[r2SCAN meta-GGA] TlPbF3 [R3c]: formation energy = -2.26 eV per atom